{"compound": "aqueous oxidation of the Si-Si bond of SiF3-SiF3 (a cluster model of silicon) by peracetic acid", "system": "1 M etchant, +3 explicit H2O, multi-step oxidation", "method": "LC-ωPBE-D3(BJ)/SMD//B3LYP-D4", "remark": "this method missed its lab check", "effective activation Gibbs energy at 25 °C (maximum rise above the lowest preceding minimum, reactants and off-path minima included) [kJ mol⁻¹]": 36.9, "log₁₀(k_TST/s⁻¹) per bond (25 °C, [etchant] = 1 M)": 6.3}
{"compound": "amorphous oxide of In and Ga in the atomic ratio 2:1", "system": "O atom (bonded to 4 In; 3.85 Å from the defect) at an O vacancy holding two H (charge 0; as two H on metals; the missing O was bonded to 1 In and 2 Ga; nearest metals Ga at 2.0 Å, Ga at 2.1 Å, In at 2.4 Å, In at 2.9 Å and Ga at 3.6 Å)", "method": "DFT-r2SCAN", "remark": "not checked against measurements; a learned potential made the glass; with the core hole its sign may differ", "initial-state chemical shift of the O 1s binding energy from its mean in the defect-free film [eV]": 0.01, "initial-state chemical shift of the O 1s XPS binding energy from the same atom's defect-free value [eV]": 0.00}
{"compound": "zinc monoxide", "system": "carbon at an interstitial site, +1 charge state with 1 unpaired e⁻", "method": "r²SCAN + T-matrix", "remark": "not checked against measurements; the defect's scattering is probably a little low; a charged defect's resonance can depend on the cell's size; leaves out scattering by the defect's spin or reorientation; rough, as an atom is too loosely held to be harmonic", "ν_res, lowest resonant scattering frequency of phonons, sharp or broad, from phase shifts [THz]": 2.1}
{"compound": "a shorted capacitor of polar (Pca21) HfO2 (001) between Ir(110) electrodes", "system": "8 cation planes thick, fcc Ir strained to fit the film, abrupt single-domain model, polarization counted from cubic fluorite, polarized from bottom to top, with one O moved from the film's outermost layer into the electrode at the bottom interface, one per 79 Å², neutral cell", "method": "r²SCAN+rVV10", "remark": "not checked against measurements", "defect-to-bottom-electrode electron transfer (Bader, electrode atoms only)": 0.07, "number of electrons accepted from the defect by the atoms of the top electrode itself, from Bader charge analysis": -0.05, "QTAIM charge of the moved O [e]": -0.86, "d_pen of the moved O past the electrode's first metal plane [Å]": 2.46}
{"compound": "non-crystalline HfO2 confined between the (001) faces of two Ti3AlC electrodes", "system": "added O atom (bonded to 1 Al at 1.82 Å and 2 Hf at 2.00 to 2.13 Å; 1.8 Å into the amorphous HfO2 from the electrode's outer plane) at interstitial O (1.8 Å into the amorphous HfO2 from the electrode's outer plane) in a stack", "method": "r²SCAN ΔSCF", "remark": "atoms' shifts narrowly missed their lab check; one small model of the interface; the stack's own moments are left out; the oxide's binding energies are probably too high", "O 1s core-electron binding energy (CEBE) from the Fermi level, with one-line calibration to experiment [eV]": 531.02}
{"compound": "surface step Si2Cl6* → SiCl2SiCl3* + Cl* on the Ni termination of δ-Ni2Si(100) (cell axes b < a < c) covered beforehand with 3.8 CO per nm²", "system": "cell cross-section 1.05 nm^2", "method": "r²SCAN+rVV10//rev-vdW-DF2", "remark": "the same calculation in rev-vdW-DF2 missed its lab check on clean surfaces' barriers; the layer rearranges into a higher form than its reference, and a lower one may exist; DFT didn't follow the whole path; it binds differently on the clean surface; the clean surface's value is doubtful", "ETS(covered) − ETS(clean), both relative to the gas phase [eV]": 0.75}
{"compound": "clean β-Si3N4 (0001) surface after reconstruction", "system": "one impact of a neutral 25 eV H atom, incidence angle 0° from the normal, aimed 0.1 Å from the highest Si, line passing an Si (0.6 Å below the top) at 0.10 Å and an N (at the top) at 1.66 Å, 0 K, depths below the host's topmost atom, negative if above", "method": "r²SCAN molecular dynamics", "remark": "the pseudopotentials make the closest collision's repulsion too low; one trajectory, not a mean", "substrate kinetic energy Ek at 5.7 fs [eV]": 2.78, "substrate kinetic energy Ek at 6.6 fs [eV]": 2.64, "substrate kinetic energy Ek at 7.6 fs [eV]": 2.47, "substrate kinetic energy Ek at 8.6 fs [eV]": 2.27, "substrate kinetic energy Ek at 49.7 fs [eV]": 1.39}
{"compound": "gaseous Ti(O)H2", "system": "name: dihydridooxotitanium", "method": "PBE0-D3(BJ)//ωB97X-D3(BJ)", "EA_ad [eV]": 1.74}
{"compound": "regular Si-O bond near the interface of HfO2/SiO2 on Si0.75Ge0.25(001) strained to Si", "system": "0.5 Å into the amorphous SiO2 from interface 1, the upper (001) face of Si0.75Ge0.25 against SiO2, total charge 0, reaction: Si-O + HCl → Si-Cl + H-O", "method": "DFT-HSE06", "remark": "one path at one site in one model; an end point may not be fully relaxed; not checked against measurements", "initial-state energy relative to the isolated neutral site and gas-phase HCl [eV]": 0.78, "ΔETS vs. neutral site + HCl(g) [eV]": 1.44, "FS energy referenced to the separated reactants, neutral site and gas-phase HCl [eV]": 0.78}
{"compound": "splitting of surface-bound OH into adsorbed hydrogen and oxygen atoms on Al-terminated NiAl(100)", "method": "optB88-vdW//rev-vdW-DF2", "remark": "the same calculation in rev-vdW-DF2 missed its lab check", "forward barrier Ea,fwd, referenced to the adsorbed reactant [eV]": 0.74}
{"compound": "lone Ni ad-atom on Ru(10-10)", "method": "transition-state theory on r²SCAN+rVV10 with PBEsol's prefactor", "remark": "this method missed its lab check on barriers; the program warned about an electronic state; the slab's magnetism may be an artefact", "per-path rate constant for hopping in the direction with the second-lowest barrier at 25 °C [s⁻¹]": 3.9e-07, "per-path rate constant for hopping in the direction with the second-lowest barrier at 100 °C [s⁻¹]": 0.0023, "per-path rate constant for hopping in the direction with the second-lowest barrier at 250 °C [s⁻¹]": 47, "per-path rate constant for hopping in the direction with the second-lowest barrier at 400 °C [s⁻¹]": 11000}
{"compound": "rutile SnO2", "space_group": "P42/mnm", "system": "Ta on Sn's site next to Zn on Sn's site, charge 0, spin 1/2, about Cs symmetry, nucleus: Zn with 5 O at 2.01 to 2.27 Å, part of the defect, 2.27 Å from the atom with the most spin", "method": "PBEsol on HSE06 geometries", "⁶⁷Zn quadrupolar coupling constant CQ [MHz]": 15.8, "net spin within the atom's Voronoi cell [electrons]": -0.004}
{"compound": "Si0.5Ge0.5(100) with OH at each dimer's Si site and H at its Ge site, arranged on alternate sides of the dimer row", "system": "loss peak (mostly the Ge-H stretch of GeH bonded to three Si) in the infrared difference spectrum (after less before, reacting groups only, field normal to the surface, 20 cm-1 line width) of the step O-H* + HfCl4 → O-HfCl3* + HCl, supercell cross-section 1.2 nm²", "method": "r²SCAN+rVV10", "remark": "one random arrangement of the alloy; the product may have lower forms", "harmonic frequency [cm^-1]": 2040}
{"compound": "amorphous Ga-Zn oxide (Ga:Zn = 2:1)", "system": "Ga atom (neighbours O at 1.81, 1.83 and 1.96 Å; H at 1.68 Å; nearest metal Ga at 2.85 Å; 1.68 Å from the defect) at an O vacancy holding two H (charge +2; as one H on metal and a hydroxyl; the missing O was bonded to 2 Ga and 1 Zn; nearest metals Ga at 1.8 Å, Ga at 1.9 Å, Zn at 3.2 Å, Ga at 3.4 Å and Ga at 3.5 Å)", "method": "LAK on r²SCAN geometries", "remark": "such values missed their lab check; a learned potential made the glass", "C_Q (e²qQ/h) of ⁷¹Ga [MHz]": -25.1, "electric-field-gradient (EFG) asymmetry η": 0.79}
{"compound": "reaction Ru(chd)(CO)3* → Ru(CO)3* + chd* on Al-terminated RuAl(100) precovered with 4.3 C2H5 per nm²", "system": "1.61 nm² cell, chd: 1,3-cyclohexadiene", "method": "rev-vdW-DF2", "remark": "this method missed its lab check on clean surfaces' barriers; any barrier to entering the layer is left out", "energy of the activated complex relative to the reactant in the gas phase [eV]": 0.19}
{"compound": "a-InGaZnO4 (6.9 OH/nm²)", "system": "gain peak (mostly the antisymmetric C-H stretch of CH3 bonded to Al) in the infrared difference spectrum (after less before, reacting groups only, field normal to the surface, 20 cm-1 line width) of the step O-H* + O-AlMe2* → (O)2AlMe* + CH4 (earlier: AlMe3 monomer binds at O-H and loses Me as CH4), supercell cross-section 1.2 nm²", "method": "r²SCAN+rVV10", "remark": "such values missed their lab check in r2SCAN+rVV10; one small patch, and a learned potential made the glass; noisy force constants; the product may have lower forms", "harmonic frequency [cm^-1]": 3094}
{"compound": "reactant complex of the gas-phase protolysis Ta((CH3)3CN)(N(CH3)2)3 + (CH3)2NNH2 → Ta(CH3N(CH3)NH)((CH3)3CN)(N(CH3)2)2 + HN(CH3)2", "system": "spin singlet", "method": "ωB97X-D3(BJ)", "H-N bond distance (bond that forms during the reaction) [Å]": 2.41, "Mayer bond order of the new H–N bond made by the reaction": 0.00}
{"compound": "germanium", "system": "phosphorus-vacancy complex (P_{Ge}–Va_{Ge}), lowest-energy configuration for each charge state", "method": "DD-r²SCAN", "remark": "the spin is unsure", "Ω_rel for q = -1 with EF at the valence-band maximum [Å³]": -19.6, "charge-state -1 relaxation volume, Fermi level pinned to the conduction band edge [Å³]": -27.3, "slope of defect formation energy vs. (001) biaxial tensile strain, charge state -1, Fermi level at VBM [meV/%]": 117, "dE_f/dε for uniaxial stress ∥ [110] (ε > 0 in tension, q = -1, EF = E_VBM, min. over orientations) [meV/%]": 17, "strain coefficient of the formation energy (tension positive) for uniaxial loading along [110] with free lateral relaxation, most positive over orientations, charge -1, Fermi level at EV [meV/%]": 98}
{"compound": "bare Al(111)", "system": "reaction Me* + H* → CH4 (ligand's removal by adsorbed hydrogen; following CH4 → Me* + H*), 1.10 nm² cell", "method": "r²SCAN+rVV10", "remark": "not checked against measurements", "activation energy Ea [eV]": 0.97, "reverse activation energy from the adsorbed products [eV]": 1.81}
{"compound": "β-gallium sesquioxide", "system": "nitrogen–zinc complex (N_{O}–Zn_{Ga}), charge +3, spin 1/2, on the Ga site with 4 O at a mean 1.84 Å and the O site with 3 Ga at a mean 1.91 Å, about Cs symmetry, nucleus: N with 2 O at 1.36 Å, part of the defect and with the most spin", "method": "DFT-HSE06", "isotropic part of the nitrogen-14 hyperfine tensor [MHz]": 39.2, "nitrogen-14 anisotropic hyperfine parameter (A∥ − a)/2 [MHz]": 40.4, "¹⁴N NQCC [MHz]": 4.61, "EFG asymmetry (Vxx − Vyy)/Vzz": 0.32, "net spin within the atom's Voronoi cell [electrons]": 0.658, "local s-channel spin population (PAW-sphere projection) [electrons]": 0.022}
{"compound": "tantalum(III) nitride", "space_group": "Fm-3m, #225", "system": "free-standing 0.88 nm thick (100) film, 4-monolayer film, J ∥ [001], 300 K", "method": "PBEsol + non-self-consistent spin-orbit coupling on rescaled r²SCAN geometries", "remark": "not checked against measurements", "Sharvin conductance per unit width [G₀/nm]": 14.2, "ballistic conductance normalised to cross-sectional area [×10¹⁵ S/m²]": 1.26, "per-area ballistic conductance ratio (G/A)/(G/A)_bulk": 0.891, "fraction of bulk conductivity at the same constant scattering time": 0.838}
{"compound": "Cu(CH3NC(CH2)NCH3) adsorbed on Al/Cu-terminated θ-CuAl2(101)", "method": "rev-vdW-DF2", "remark": "this method missed its lab check", "ΔE_form (ref. Cu(s), CH4(g), NH3(g), H2(g)) [eV]": 3.65}
{"compound": "interface-adjacent O interstitial in the SiO2/GaN(1-100) heterostructure", "system": "interface 1, 0.7 Å inside the a-SiO2, the +2 charge state binding to 2 Ga and 1 Si, the -2 state to 1 Ga and 1 Si", "method": "DFT-r2SCAN", "remark": "one site in one model; one charge is only metastable; the same calculation in HSE06 missed its lab check", "Et − Ev (0/-2), GaN [eV]": 2.38, "Et − Ev (-1/-2), GaN [eV]": 2.53}
{"compound": "OH-terminated α-cristobalite SiO2(101) with 4.9 OH nm⁻² as single silanols", "system": "reaction Al-O-H* + SiH(NMe2)3 → Al-O-SiH(NMe2)2* + HNMe2 (next cycle's ligand exchange; following O-H* + AlMe3 → O-AlMe2* + CH4 and then O-AlMe2* + H2O → O-AlMe(OH)* + CH4 and then O-AlMe(OH)* + H2O → O-Al(OH)2* + CH4; the grafted Al is bonded to one O and one OH of the surface), slab area 1.63 nm² per cell", "method": "r²SCAN+rVV10", "remark": "the starting surface has a lower form", "μ_after − μ_before for the surface in this step (per cell, outward component, without any gaseous product) [e Å]": -0.05}